Calculated properties

- ZnGaInO4 (P2/m), Si–O defect pair (Si_Ga–O_i), Ga and Zn ordered in rows, charge 0, spin 1/2, about C1 symmetry, nucleus: Zn with 5 O at 2.00 to 2.28 Å, 2.36 Å from the atom with the most spin: DD-PBE0 on HSE06 geometries (remark: this charge is never the stable one) ⁶⁷Zn electric quadrupole coupling e²qQ/h -9.78 MHz, local spin population from Voronoi analysis 0.011 electrons
- diamond cubic Si (Fd-3m), Ge on Si's site next to Zn on Si's site, charge +1, spin 3/2, about C3v symmetry, nucleus: Zn with 3 Si at 2.44 to 2.45 Å and 1 Ge at 2.49 Å, part of the defect and with the most spin: r2SCAN on HSE06 geometries (remark: the ground state is unsure; probably depends on the cell's size; sensitive to the k-mesh) ⁶⁷Zn electric quadrupole coupling e²qQ/h 5.83 MHz, local spin population from Voronoi analysis 0.287 electrons
- ZnO, vacancy–H defect pair (V_Zn–H_i), charge +1, spin 1, about Cs symmetry, nucleus: Zn with 4 O at 1.94 to 2.01 Å, 2.01 Å from the atom with the most spin, mean of 2 alike, the higher in isotropic coupling's size of 2 such: PBEsol on HSE06 geometries ⁶⁷Zn electric quadrupole coupling e²qQ/h 11.7 MHz, local spin population from Voronoi analysis 0.017 electrons
- low quartz (SiO2), Zn replacing Si (Zn_Si), charge -1, spin 1/2, about C2 symmetry, nucleus: Zn with 4 O at 1.84 to 1.86 Å, part of the defect, 1.84 Å from the atom with the most spin: hybrid DFT (HSE06) ⁶⁷Zn electric quadrupole coupling e²qQ/h -22.6 MHz, asymmetry parameter of the electric-field-gradient (EFG) tensor 0.19, local spin population from Voronoi analysis 0.152 electrons, s-orbital spin population in the atom's PAW sphere -0.015 electrons, spin-up minus spin-down p occupation in the atom's PAW sphere -0.003 electrons, Nd↑ − Nd↓ in the atom's PAW sphere 0.178 electrons